monoclinic Cu₂GeTe₃ (copper germanium telluride) in Cm, monoclinic, Pb atom occupying a Ge lattice site, 1 of 5 replaced by DFT (PBEsol) -> energy of substitution 0.18 eV
SnTe in P63/mmc by HSE06 hybrid DFT -> N(E) within ~0.2 eV of EF 0.137 states/eV per atom
trigonal ordered Hf₁.₅Zr₀.₅N in P3̄m1, trigonal, F atom occupying a N lattice site (next to 6 Hf), 1 of 12 replaced by HSE06 hybrid DFT -> N(E) within ~0.4 eV of EF 0.456 states/eV per atom
Nb4B2SnGe in P-6m2, (11-20) surface, 4.9 Å film by r2SCAN meta-GGA -> average nearest-neighbor distance ⟨dNN⟩ 2.324 Å, film thickness t from the outermost nuclear positions 3.357 Å, shortest interatomic contact 2.143 Å
monoclinic ordered Hf₀.₇₅Zr₀.₂₅N in C2/c, monoclinic by DFT (PBEsol) -> N(E) within ~0.4 eV of EF 0.298 states/eV per atom
(110) monoclinic Ca₂RuRhO₆ surface in C2/m, monoclinic, 5.9-Å-thick slab by DFT (PBEsol) -> net magnetization 0.10 μB per atom
trigonal CsFeGaF₆ in P312, trigonal by DFT (PBEsol) -> min. optical phonon freq. at Γ (imag. as negative) 47.79 1/cm
(110) cubic KNa₂Sb surface in Fm3̄m, cubic, 8.2-Å-thick slab by DFT (PBEsol) -> computed band-gap energy 0.24 eV [experiment: KNa2Sb (cubic, Fm-3m): band gap = 1.0 eV (p-type photocathode)]
orthorhombic GaNbO₄ (gallium niobate) in Pnc2, orthorhombic, (010) face, 9.3-Å-thick slab by TASK -> ionization potential (IP) 9.12 eV
monoclinic TaWSiC₃ in Cm, monoclinic by r2SCAN meta-GGA -> average volume per atom 12.4 Å3/atom
monoclinic TiSTe in P2/m, monoclinic, 2D slab, 1-layer-thick film by r2SCAN+D3(BJ) -> average nearest-neighbor distance ⟨dNN⟩ 2.534 Å, thickness between the outermost atoms 3.738 Å, unit-cell parameter a 3.478 Å, unit-cell parameter b 6.218 Å
tetragonal CuHf₂Bi₃ in P4̄m2, tetragonal, Hg atom occupying a Cu lattice site, 1 of 4 replaced by HSE06 hybrid DFT (remark: doubtful: it includes the strain energy of another functional's geometry) -> energy of substitution -0.03 eV
La3GeN in P4/mbm by rev-vdW-DF2 -> computed band-gap energy 0.00 eV
rhombohedral BaSrTl₂I₆ in R3, rhombohedral, neutral Ba-on-Tl antisite defect (site 2 of 2), 30 atoms per supercell, pure elements as reference by PBEsol+D3(BJ) (remark: doubtful: it includes the strain energy of another functional's geometry) -> defect formation enthalpy ΔHf -1.50 eV
monoclinic K₂SCl₆ in C2/m, monoclinic by mBEEF -> computed Eg^dir 2.606 eV
tetragonal MgLaIrGe₂ in I4̄m2, tetragonal by DFT (PBEsol) -> average volume per atom 19.2 Å3/atom